Computed values

Within r2SCAN+rVV10 shifted to the HSE06 gap, tetragonal InKTe2 [I4/mcm, #140] is found to have a refractive index in the long-wavelength limit of 2.64, an electronic part of the relative permittivity (ε_el) of 6.98, an index of refraction at 589 nm of 2.99, an optical birefringence (λ → ∞) of 0.292, a birefringence at 589 nm of 0.373 and a direct absorption onset at α = 1 μm⁻¹ of 2.51 eV. Within r2SCAN shifted to the HSE06 gap, monoclinic Al2Mg2BaN4 [Cm, #8] is found to have a refractive index in the long-wavelength limit of 2.19, an electronic part of the relative permittivity (ε_el) of 4.81, an index of refraction at 589 nm of 2.27, an optical birefringence (λ → ∞) of 0.061, a birefringence at 589 nm of 0.076 and an Abbe no. of 22. orthorhombic Li2CrO4·2H2O [P212121, #19] was studied in r2SCAN shifted to the HSE06 gap, where its refractive index in the long-wavelength limit equals 1.81, its electronic part of the relative permittivity (ε_el) equals 3.26, its index of refraction at 589 nm equals 1.86, its optical birefringence (λ → ∞) equals 0.042, its birefringence at 589 nm equals 0.044 and its Abbe no. equals 20. triclinic C25H30Cl2FeN6O8 [P1, #1] was studied in r2SCAN+rVV10 shifted to the HSE06 gap, where its refractive index in the long-wavelength limit equals 1.72, its electronic part of the relative permittivity (ε_el) equals 2.96, its index of refraction at 589 nm equals 1.76, its optical birefringence (λ → ∞) equals 0.108, its birefringence at 589 nm equals 0.112 and its Abbe no. equals 22. PbZrO3 [Imma] was studied in r2SCAN shifted to the HSE06 gap with spin–orbit coupling, where its refractive index in the long-wavelength limit equals 2.41, its electronic part of the relative permittivity (ε_el) equals 5.83, its index of refraction at 589 nm equals 2.53, its optical birefringence (λ → ∞) equals 0.025, its birefringence at 589 nm equals 0.039 and its Abbe no. equals 16. Experimentally, PbZrO3 (Pbam) has a refractive index of 2.18 (at 589 nm, middle principal value) and an electronic permittivity of 4.8. BiNiPaO6 [P312] was studied in r2SCAN+U shifted to the HSE06 gap, where its refractive index in the long-wavelength limit equals 2.20, its electronic part of the relative permittivity (ε_el) equals 4.85, its index of refraction at 589 nm equals 2.29, its optical birefringence (λ → ∞) equals 0.035, its birefringence at 589 nm equals 0.040 and its Abbe no. equals 19. triclinic VFeLaCaO6 [P1, #1] was studied in r2SCAN+U shifted to the HSE06 gap, where its refractive index in the long-wavelength limit equals 2.25, its electronic part of the relative permittivity (ε_el) equals 5.08, its index of refraction at 589 nm equals 2.35, its optical birefringence (λ → ∞) equals 0.069, its birefringence at 589 nm equals 0.079 and its direct absorption onset at α = 1 μm⁻¹ equals 2.85 eV. Within r2SCAN+rVV10 shifted to the HSE06 gap, triclinic C17H13ClFNO3 [P-1, #2] is found to have a refractive index in the long-wavelength limit of 1.74, an electronic part of the relative permittivity (ε_el) of 3.04, an index of refraction at 589 nm of 1.79, an optical birefringence (λ → ∞) of 0.247, a birefringence at 589 nm of 0.286 and an Abbe no. of 20. Within r2SCAN shifted to the HSE06 gap with spin–orbit coupling, Rb2PbGeCl6 [P1] is found to have a refractive index in the long-wavelength limit of 2.04, an electronic part of the relative permittivity (ε_el) of 4.17, an index of refraction at 589 nm of 2.35, an optical birefringence (λ → ∞) of 0.084, a birefringence at 589 nm of 0.261 and a direct absorption onset at α = 1 μm⁻¹ of 2.07 eV. Rb2SrCd2Te4 [C2/m] was studied in r2SCAN+rVV10 shifted to the HSE06 gap, where its refractive index in the long-wavelength limit equals 2.37, its electronic part of the relative permittivity (ε_el) equals 5.59, its index of refraction at 589 nm equals 2.61, its optical birefringence (λ → ∞) equals 0.063, its birefringence at 589 nm equals 0.045 and its direct absorption onset at α = 1 μm⁻¹ equals 2.30 eV. Within r2SCAN shifted to the HSE06 gap, monoclinic Pa2CoS6 [P21/c, #14] is found to have a refractive index in the long-wavelength limit of 3.74, an electronic part of the relative permittivity (ε_el) of 14.0, an index of refraction at 589 nm of 3.97, an optical birefringence (λ → ∞) of 0.220, a birefringence at 589 nm of 0.178 and a direct absorption onset at α = 1 μm⁻¹ of 1.23 eV. Within r2SCAN shifted to the HSE06 gap, orthorhombic CuLi2NaS2 [Ibam, #72] is found to have a refractive index in the long-wavelength limit of 2.04, an electronic part of the relative permittivity (ε_el) of 4.15, an index of refraction at 589 nm of 2.12, an optical birefringence (λ → ∞) of 0.038, a birefringence at 589 nm of 0.044 and an Abbe no. of 18. monoclinic InPbS2Br [P21/m, #11] was studied in r2SCAN+rVV10 shifted to the HSE06 gap, where its refractive index in the long-wavelength limit equals 2.49, its electronic part of the relative permittivity (ε_el) equals 6.18, its index of refraction at 589 nm equals 2.67, its optical birefringence (λ → ∞) equals 0.190, its birefringence at 589 nm equals 0.262 and its direct absorption onset at α = 1 μm⁻¹ equals 3.01 eV. Within r2SCAN+U shifted to the HSE06 gap, triclinic Tc2FeF8 [P-1, #2] is found to have a refractive index in the long-wavelength limit of 1.96, an electronic part of the relative permittivity (ε_el) of 3.86, an index of refraction at 589 nm of 2.08, an optical birefringence (λ → ∞) of 0.540, a birefringence at 589 nm of 0.679 and a direct absorption onset at α = 1 μm⁻¹ of 2.17 eV. Within r2SCAN+rVV10 shifted to the HSE06 gap, orthorhombic UB4H16 [Cmcm, #63] is found to have a refractive index in the long-wavelength limit of 1.77, an electronic part of the relative permittivity (ε_el) of 3.14, an index of refraction at 589 nm of 1.82, an optical birefringence (λ → ∞) of 0.042, a birefringence at 589 nm of 0.055 and an Abbe no. of 19. Within r2SCAN shifted to the HSE06 gap with spin–orbit coupling, orthorhombic AlBiO3 [Pmc21, #26] is found to have a refractive index in the long-wavelength limit of 2.27, an electronic part of the relative permittivity (ε_el) of 5.16, an index of refraction at 589 nm of 2.36, an optical birefringence (λ → ∞) of 0.167, a birefringence at 589 nm of 0.194 and an Abbe no. of 19.